We ran r2SCAN on tetragonal SnY2Te (P4/mmm) and found that its volume per atom is 30 Å³/atom.
We ran DD-RSH-CAM with spin-orbit coupling on trigonal CdMg2As2 (P3m1) and found that its theoretical bandgap is 0.9 eV.
We ran a calculation of effective masses (r2SCAN on HSE06's structure, without spin-orbit coupling) on hexagonal NbRbSe2 (P63/mmc) and found that its hole effective mass in the lightest direction is 0.36 m_0, its largest principal effective mass of holes is 0.72 m_0, its energy separation to the next band at the valence band maximum is 0.77 eV, its minimum energy separation to the next conduction band for states near the CBM is 0.00 eV, its smallest separation ΔE_min to the next band for near-edge hole states is 0.52 eV and its direction-averaged effective mass of electrons or holes, whichever is heavier (r2SCAN) is 0.86 m_0.
We ran r2SCAN+rVV10 on triclinic Sr3As11P3 (P1) and found that its lowest zone-center optical phonon frequency is 35 cm-1 and its wavenumber of the highest vibrational mode at the Brillouin zone center with TO–LO splitting is 369 cm-1.
When trigonal zinc chloride (ZnCl2) (P3121) is calculated with r2SCAN, the ε_inf is 3.03.
We ran r2SCAN+rVV10, from the Fermi surface on KMo2ReTe3 (P21/m) and found that its mean plasma frequency is 2.19 eV.
We ran r2SCAN+D4 on triclinic As3PS6 (P1) and found that its E_form is -0.2 eV atom⁻¹.
We ran r2SCAN on cubic SrMoO3 (Pm-3m) and found that its volume per atom is 13 Å³/atom.
We ran r2SCAN on SrPt2Cd2 (P4/mmm) and found that its magnetic moment is 0.0 μ_B/atom.
When cubic GaYb (Pm-3m) is calculated with r2SCAN, the intrinsic resistivity at 300 K is 15 micro-ohm cm.
When cubic Cu2ScLi (Fm-3m) is calculated with PBE, the volume per atom is 15 Å³/atom.
When tetragonal AuAgMn3 (I4mm) is calculated with r2SCAN, the RMS Fermi velocity v_F,rms is 5.59 10⁵ m/s.